Simulation summary

Fe(110) with a single Fe adatom was studied in RPBE, where its closest Fe separation at the diffusion saddle point (lowest-barrier hop) equals 2.30 Å, its perpendicular height at the transition state for the most favourable hop, referenced to the clean surface's highest atom equals 1.81 Å, its q_Bader at the saddle point of the easiest hop equals 0.14 e and its magnitude of the adatom's Hirshfeld magnetic moment (spin only) at the easiest hop's transition state equals 3.26 μB.